{"compound": "CrMoO4", "space_group": "Cmmm", "method": "GW (G0W0@HSE06)", "theoretical E_g^dir [eV]": 1.32, "theoretical energy gap including spin-orbit interaction [eV]": 1.09, "abs(E_VBM↑ − E_VBM↓) [eV]": 1.58, "absolute energy difference between the majority- and minority-spin CBMs [eV]": 0.87, "quasi-particle pole strength at the valence band top": 0.77, "CBM quasiparticle weight Z": 0.77}
{"compound": "ordered Ba₀.₅Sr₀.₅Se₀.₅S₀.₅", "space_group": "R3m", "method": "DFT-HSE06", "theoretical E_g^dir [eV]": 3.38, "theoretical energy gap including spin-orbit interaction [eV]": 2.87, "theoretical direct gap E_g,dir with spin-orbit coupling included [eV]": 3.26}
{"compound": "C₁₉H₁₄NP", "space_group": "P-1", "method": "DFT-HSE06", "theoretical E_g^dir [eV]": 3.69, "theoretical energy gap including spin-orbit interaction [eV]": 3.68}
{"compound": "SrPd(SO4)2", "space_group": "R-3", "method": "DFT-HSE06", "theoretical E_g^dir [eV]": 3.55}